Calculated properties

Crystal	Space group	System	Functional	Remark	Result	observed
YInBr$_6$	#5	-	r2SCAN+D3(BJ)	-	harmonic mean of the directional hole effective masses 1.538 m_e; highest zone-center phonon frequency of the computed cell 214.4 1/cm; InBr$_3$–YBr$_3$ mixing energy (C2/m endmembers as reference) 12.41 meV/atom	-
BeMgZn$_2$Te$_4$	#111	-	TM	-	enthalpy of formation -0.43 eV/atom	-
Sc$_3$Ir$_2$Ga	#123	-	DFT (r2SCAN)	doubtful: two programs disagree under PBEsol	intraband plasma energy for polarisation parallel to the basal plane 3.239 eV; ρλ figure of merit for basal-plane transport 21.09 10⁻¹⁶ Ω m²	-
TaMo5	P2/m	-	DFT (r2SCAN)	-	unit-cell parameter a 4.482 Å; unit-cell parameter b 4.489 Å; lattice constant c 5.263 Å; density 11.45 g/cm3; average nearest-neighbor distance 2.735 Å; conventional unit cell angle β 115.2 deg	-
MoSi2-type Au2Al	I4/mmm	-	HSE12	-	calculated E$_g$ 0.00 eV	Au2Al (phase not stated): band gap = 0 eV (metallic, no gap)
LuTaS$_4$	#15	+1% axial strain in the [001] direction	DFT (PBEsol)	-	calculated smallest direct gap 0.407 eV	-
LiHfNO	#187	-	DFT (LDA)	-	V/N 11.5 Å³ per atom	-
Cs$_2$MgI$_2$Cl$_2$	#139	-1.5% axial strain in the [100] direction	r2SCAN+D3(BJ)-ATM	-	V/N 36.4 Å³ per atom	-
CoRu$_3$Ni$_4$	#123	-	DFT (PBEsol)	-	lowest optical phonon frequency at Γ (imaginary shown as negative) 86.21 1/cm	-
Mn3FeNi2	P4/mmm	-	DFT (PBEsol)	doubtful: it relaxed to a cell whose proportions differ from the given one's by over 8%	lowest optical phonon frequency at Γ (imaginary shown as negative) 147.0 1/cm	-
WRuAl2	Cmcm	-	hybrid DFT (HSE06)	-	calculated E$_g$ 0.00 eV	-
RaPbSeO6	P312	-	DFT (LDA)	doubtful	harmonic mean of the directional hole effective masses 5.766 m_e	-
Cd$_3$Hg$_3$Se$_5$Te	#156	-1.5% isotropic strain within the (10-10) plane	HISS	-	V/N 29.1 Å³ per atom	-
SrZrAs2O8	C2/m	at 12 GPa	hybrid DFT (HSE06)	-	calculated E$_g$ 5.60 eV	-
Rb$_2$YSbTe$_4$	#10	-	DFT (r2SCAN)	doubtful	harmonic mean of the directional hole effective masses 0.432 m_e	-
CsZnInBr$_2$Cl$_4$	#5	-	HSE06+BSE	-	ground-state direct-exciton binding energy 1.329 eV; excitation energy of the lowest-lying bright excitonic state 3.530 eV; refractive index at 589 nm including excitonic effects 1.909	-
NbSi$_2$	#63	+1.2% isotropic strain within the (001) plane	MACE-MPA-0 (machine-learned potential)	without LO-TO splitting	top zone-centre optical mode 347 1/cm	-
TeSe$_3$O	#1	-1% isotropic strain within the (010) plane	DFT (PBEsol)	-	lowest optical phonon frequency at Γ (imaginary shown as negative) 36.14 1/cm	-
HfTiSi$_2$S$_8$	#119	-2.25% uniaxial deformation along [100], cell otherwise fixed	PBE0	-	calculated smallest direct gap 2.823 eV	-
CsCl-type RuSi	Pm-3m	-	WC	-	density of states within about 0.4 eV of the Fermi energy 0.152 states/eV per atom	-
Ag$_4$C$_2$SO$_5$	#6	-	DFT (r2SCAN)	-	calculated E$_g$ 0.82 eV	-
ScInZnSe$_3$	#63	+1% isotropic strain within the (010) plane	DFT (r2SCAN)	-	V/N 25.1 Å³ per atom	-
Cd$_5$Hg$_3$S$_8$	#156	-2% isotropic strain within the (0001) plane	hybrid DFT (HSE06)	-	unit-cell parameter a 4.095 Å; lattice constant c 27.66 Å; density 5.872 g/cm3; average nearest-neighbor distance 2.535 Å; shortest bond length from Cd to its first coordination sphere 2.528 Å; d$_{max}$ from Cd to its first coordination shell 2.544 Å	-
MoO$_3$	#173	-	hybrid DFT (HSE06)	-	calculated E$_g$ 3.73 eV	MoO3 (Pnma): optical gap = 3.1 eV (commercial sample, approximate, optical absorption edge)